Calculated properties

* Cs2SnBr4I2 (I4/mmm), (100) surface, 15.9 Å film: hybrid DFT (HSE06) electron affinity (EA) 4.9 eV
* NaLiBe2P2 (P-3m1), (11-20) face, thickness t = 5.5 Å: DFT (LDA) electron affinity (EA) 3.6 eV
* Al3PAs2 (I-4m2), (100) face, thickness t = 4.0 Å: TASK electron affinity (EA) 3.1 eV
* BaCaSi (Pnma), (100) surface, 12.7 Å film: DFT (r2SCAN) electron affinity (EA) 3.6 eV
* ordered In0.8Ga0.2P (I-4m2), (100) face, thickness t = 8.2 Å: DFT (PBEsol) electron affinity (EA) 4.0 eV
* ordered Cd0.5Zn0.5Te (Pmc2_1), (110) face, thickness t = 3.8 Å: HSE12 electron affinity (EA) 3.0 eV
* niobium nitride (NbN) (I4_1md), (110) face, thickness t = 5.1 Å: DFT (r2SCAN) electron affinity (EA) 2.7 eV
* Cs2PdS2 (Immm), (010) surface, 11.0 Å film: DFT (PBEsol) electron affinity (EA) 3.2 eV
* MnBr2 (P63mc), sheet, 1 layer: rev-vdW-DF2 electron affinity (EA) 4.8 eV
* Ca2PbBr6, substitutional sulfur on the bromine site (S_Br) (next to 1 Ca and 2 Pb) in a sheet, 1 of 18 replaced: hybrid DFT (HSE06) electron affinity (EA) 6.5 eV
* InGa2Sb3 (Cmc2_1), (110) face, thickness t = 13.0 Å: vdW-DF-cx electron affinity (EA) 3.7 eV
* Cs2GeF2Cl4 (I4/mmm), (100) surface, 10.5 Å film: DFT (PBEsol) electron affinity (EA) 3.7 eV
* KLiS, (100) thin film, roughly 13 Å in thickness, outermost K sites occupied by Na: DFT (PBEsol) electron affinity (EA) 2.0 eV
* AcPtI, neutral vacancy on the platinum sublattice (V_Pt) in a sheet, 24 atoms/cell: GAM electron affinity (EA) 4.1 eV
* Pb4GeTe5 (I4), (100) face, thickness t = 15.0 Å: DFT (PBEsol) electron affinity (EA) 3.9 eV
* Hf2Zr3S7Se3, substitutional tin on the hafnium site (Sn_Hf) (next to 2 S and 4 Se) in a sheet, 1 of 4 replaced: optB86b-vdW electron affinity (EA) 5.7 eV